{"formula": "AlCu3", "sg": "Pmmn", "case": "carbon interstitial paired with a vacant copper site (C_i–Va_Cu), vacancy on the 2b Cu site, with the a axis shorter than b", "xc": "r2SCAN meta-GGA", "remark": "not checked against measurements; a lower pair with a displaced host atom isn't counted", "formation energy relative to the most stable C site in the extreme Cu-rich limit, where a native defect has zero formation energy [eV]": 0.91, "formation energy relative to the most stable C site in the extreme Al-rich limit, where a native defect has zero formation energy [eV]": 0.72, "defect formation energy relative to the lowest-energy C site, with chemical potentials halfway between their extremes [eV]": 0.82}
{"formula": "LaSi2", "sg": "I4_1/amd", "case": "carbon interstitial paired with a vacant lanthanum site (C_i–Va_La)", "xc": "r2SCAN meta-GGA", "remark": "not checked against measurements", "formation energy relative to the most stable C site in the extreme La-rich limit, where a native defect has zero formation energy [eV]": 2.51, "formation energy relative to the most stable C site in the extreme Si-rich limit, where a native defect has zero formation energy [eV]": 0.00, "defect formation energy relative to the lowest-energy C site, with chemical potentials halfway between their extremes [eV]": 1.11}